With PBEsol+D3(BJ), we obtain for a Sb dopant on a Sn site in GeSi₃C₃Sn (Pm) (on 1 of 4 sublattice sites) an electronic density of states near the Fermi level (within about 0.4 eV) of 0.103 states/eV per atom.
Calculations on a B dopant on a C site in Ti₂C (dititanium carbide) (I4₁/amd) (on 1 of 8 sublattice sites) with r²SCAN yield a cell parameter a of 6.115 Å, a c lattice constant of 8.655 Å, an avg. dopant–NN distance (6 neighbors) of 2.157 Å and a relative variation of the volume per atom of 1.065 %.
With r²SCAN+rVV10, we obtain for a Ga dopant on a Si site (next to 1 Hf, 3 Ni, 1 Si and 4 Zr) in Hf₂ZrNi₂Si₃ (C2/m) (16.7% Ga-doped) an electronic density of states near the Fermi level (within about 0.4 eV) of 0.556 states/eV per atom.
With PBEsol+DMFT, we obtain for a Ru dopant on a Fe site (site 2 of 2) in Mn₃Fe₄ (R3) (on 1 of 20 sublattice sites) a long-time d-shell moment in the paramagnet (maximum over sites) of 3.239 μB and a maximum equal-time d-shell moment of 3.487 μB.
With HISS+SOC, we obtain for As substituting for Sb in CdInSbTe (R3m) (1 in 7) a calculated widest band gap in the vicinity of the Fermi level of 0.794 eV and a calculated HOMO-LUMO gap of 0.794 eV.
Calculations on neutral S on the Se site (site 2 of 5) in TaSn₂SSe₅ (P3m1) (supercell of 36 atoms) with optB88-vdW yield an electronic density of states near the Fermi level (within about 0.4 eV) of 0.278 states/eV per atom.
With LDA, we obtain for the (11-20) surface of CaLa2ZrO6 (R-3) (11.9 Å film) a CBM depth below vacuum of 2.27 eV.
With r²SCAN+rVV10, we obtain for a Pb dopant on an In site (site 2 of 3) in Ba₂Pd₃AgIn₄ (C222) (on 1 of 12 sublattice sites) a substitution energy of 0.18 eV.